- cubic VCr₂ [#227]: HSE03 density of states N(E) averaged over approximately E_F ± 0.4 eV 0.866 states/eV per atom, max. Γ phonon freq. (computed cell) 469.7 cm⁻¹
- tetragonal ZrCo₂Sn [#139]: r2SCAN+rVV10 density of states N(E) averaged over approximately E_F ± 0.4 eV 0.291 states/eV per atom, near-E_F spin polarization 37.98 %, highest spin moment of any atom 1.236 Bohr magnetons
- L12 NbCo3 [Pm-3m]: r²SCAN density of states N(E) averaged over approximately E_F ± 0.4 eV 0.835 states/eV per atom, max. Γ phonon freq. (computed cell) 287.1 cm⁻¹
- tetragonal LaSc₂RhZn₂ [#107]: SG4 density of states N(E) averaged over approximately E_F ± 0.4 eV 0.824 states/eV per atom
- TiMo3Se2Te6 [P3m1], -1% uniaxial strain along [1-100]: LAK density of states N(E) averaged over approximately E_F ± 0.4 eV 0.232 states/eV per atom
- CaCdCu4O6 [Pmm2], -3% biaxial strain in the (100) plane: HSE06 density of states N(E) averaged over approximately E_F ± 0.4 eV 0.202 states/eV per atom, energy difference ΔE with respect to the unstrained lattice 8.232 meV/atom, average in-plane stress (tensile positive) -3.722 GPa
- Ti₃AlC₂ MAX phase: GGA-PBEsol density of states N(E) averaged over approximately E_F ± 0.4 eV 0.325 states/eV per atom
- Ta4ZrNb [P2/m]: r²SCAN density of states N(E) averaged over approximately E_F ± 0.4 eV 1.348 states/eV per atom, max. Γ phonon freq. (computed cell) 176.3 cm⁻¹, mixing enthalpy with respect to I4/mmm Ta₂Nb and I4/mmm Ta₂Zr 30.98 meV/atom
- rhombohedral TiFe₃CoAu [#160]: r2SCAN+rVV10 (remark: doubtful) density of states N(E) averaged over approximately E_F ± 0.4 eV 0.683 states/eV per atom, near-E_F spin polarization -52.75 %, highest spin moment of any atom 2.703 Bohr magnetons, mixing enthalpy with respect to F4̄3m TiCo₄Au and F4̄3m TiFe₄Au -26.58 meV/atom
- orthorhombic Ta₄NbMo₂ [#65]: TM density of states N(E) averaged over approximately E_F ± 0.4 eV 0.899 states/eV per atom, mixing enthalpy with respect to P6/mmm Ta₄Nb₃ and P6/mmm Ta₄Mo₃ -6.142 meV/atom
- orthorhombic Ni₅Sb [#65]: LAK density of states N(E) averaged over approximately E_F ± 0.4 eV 1.248 states/eV per atom
- tetragonal In₅GaS₈ [#82], +1% uniaxial strain along [110]: r²SCAN density of states N(E) averaged over approximately E_F ± 0.4 eV 0.251 states/eV per atom, energy difference ΔE with respect to the unstrained lattice 0.537 meV/atom, σ_uniaxial (tensile > 0) 0.688 GPa
- tetragonal Ti₂CoAl₃ [#123]: BLYP density of states N(E) averaged over approximately E_F ± 0.4 eV 0.806 states/eV per atom
- trigonal Pt₄S₂Se₅Te [#156], +1.5% biaxial strain in the (0001) plane: LDA density of states N(E) averaged over approximately E_F ± 0.4 eV 0.300 states/eV per atom
- Sr2Rh3Mg [R-3m]: GGA-PBEsol (remark: doubtful: the average over energy may be far from the value at the Fermi level itself, and can even change the other way) density of states N(E) averaged over approximately E_F ± 0.4 eV 0.946 states/eV per atom
- cubic Ni₄Mg₃In₅ [#215]: GGA-PBEsol density of states N(E) averaged over approximately E_F ± 0.4 eV 0.525 states/eV per atom, Hill-averaged shear modulus G_H 31.54 GPa, E_Hill 83.64 GPa, single-crystal elastic constant C11 134.5 GPa, single-crystal elastic constant C12 52.97 GPa, single-crystal elastic constant C44 26.53 GPa
- tetragonal Mn₃PtC [#115], on the lattice of Mn3PtN: rev-vdW-DF2 density of states N(E) averaged over approximately E_F ± 0.4 eV 0.775 states/eV per atom, highest spin moment of any atom 2.437 Bohr magnetons
- Sr2CaNi3Si6 [C2/m]: HSE06 density of states N(E) averaged over approximately E_F ± 0.4 eV 0.250 states/eV per atom, max. Γ phonon freq. (computed cell) 361.3 cm⁻¹, mixing enthalpy with respect to R3̄m SrNiSi₂ and R3̄m CaNiSi₂ 3.564 meV/atom
- trigonal Ta₂Nb₃HfC₆ [#156]: v2-sregTM density of states N(E) averaged over approximately E_F ± 0.4 eV 0.321 states/eV per atom
- cubic Ni₄Sn₅Ge₃ [#215]: r²SCAN (remark: doubtful) density of states N(E) averaged over approximately E_F ± 0.4 eV 0.340 states/eV per atom
- cubic Co₅Al₃ [#229]: WC density of states N(E) averaged over approximately E_F ± 0.4 eV 0.901 states/eV per atom, near-E_F spin polarization -33.17 %, highest spin moment of any atom 1.671 Bohr magnetons
- tetragonal Sr₂Ir₂GaSi [#99]: HISS density of states N(E) averaged over approximately E_F ± 0.4 eV 0.408 states/eV per atom
- SrPd2Sn [C2/m]: HSE06 density of states N(E) averaged over approximately E_F ± 0.4 eV 0.446 states/eV per atom
- rock-salt LaSb [Fm-3m]: LDA (VWN) density of states N(E) averaged over approximately E_F ± 0.4 eV 0.203 states/eV per atom